Calculated properties

- palladium sulfate in C2/c: r2SCAN mean Bader basin volume (Pd) 19.1 Å³, mean Bader basin volume (S) 3.5 Å³, mean Bader basin volume (O) 15.2 Å³
- YAgSi in P21/m: r2SCAN mean Bader basin volume (Y) 15.7 Å³, mean Bader basin volume (Ag) 20.8 Å³, mean Bader basin volume (Si) 23.4 Å³
- LaAgGa in P-6m2: r2SCAN mean Bader basin volume (La) 23.2 Å³, mean Bader basin volume (Ag) 25.3 Å³, mean Bader basin volume (Ga) 23.5 Å³
- BaLiKF4 in Cmcm: r2SCAN mean Bader basin volume (K) 18.0 Å³, mean Bader basin volume (Li) 2.9 Å³, mean Bader basin volume (Ba) 23.2 Å³, mean Bader basin volume (F) 15.1 Å³
- Ga6Ir4Ba in P-6m2: r2SCAN mean Bader basin volume (Ba) 22.4 Å³, mean Bader basin volume (Ir) 21.8 Å³, mean Bader basin volume (Ga) 13.4 Å³
- ZrCrMn in Pm: r2SCAN mean Bader basin volume (Zr) 16.1 Å³, mean Bader basin volume (Cr) 16.6 Å³, mean Bader basin volume (Mn) 17.1 Å³
- Cu3BiSe4 in Pmn2_1: r2SCAN mean Bader basin volume (Bi) 28.0 Å³, mean Bader basin volume (Cu) 14.9 Å³, mean Bader basin volume (Se) 28.5 Å³
- CoIr5 in Amm2: r2SCAN mean Bader basin volume (Co) 9.6 Å³, mean Bader basin volume (Ir) 14.6 Å³
- BiAgO2 in P2_1/m: r2SCAN+rVV10 mean Bader basin volume (Ag) 20.6 Å³, mean Bader basin volume (Bi) 19.6 Å³, mean Bader basin volume (O) 13.4 Å³
- Sn2CuNi in P2_1/m: r2SCAN mean Bader basin volume (Ni) 14.1 Å³, mean Bader basin volume (Cu) 13.8 Å³, mean Bader basin volume (Sn) 20.1 Å³
- SnCuMg3 in Pmma: r2SCAN mean Bader basin volume (Mg) 8.0 Å³, mean Bader basin volume (Cu) 36.2 Å³, mean Bader basin volume (Sn) 41.9 Å³
- magnesium orthogermanate in Fd-3m: r2SCAN mean Bader basin volume (Mg) 4.4 Å³, mean Bader basin volume (Ge) 7.7 Å³, mean Bader basin volume (O) 13.4 Å³
- C18H14Cl2N2Zn in P-1: r2SCAN+rVV10 mean Bader basin volume (N) 13.6 Å³, mean Bader basin volume (H) 6.3 Å³, mean Bader basin volume (Zn) 11.4 Å³, mean Bader basin volume (C) 10.6 Å³, mean Bader basin volume (Cl) 34.2 Å³
- CrMo5V2 in Pbam: r2SCAN mean Bader basin volume (V) 10.9 Å³, mean Bader basin volume (Mo) 16.4 Å³, mean Bader basin volume (Cr) 12.9 Å³
- Ni4Si in I4/m: r2SCAN mean Bader basin volume (Ni) 10.3 Å³, mean Bader basin volume (Si) 10.9 Å³
- Sn2AuMn in P-3m1: r2SCAN mean Bader basin volume (Mn) 14.2 Å³, mean Bader basin volume (Au) 24.6 Å³, mean Bader basin volume (Sn) 24.5 Å³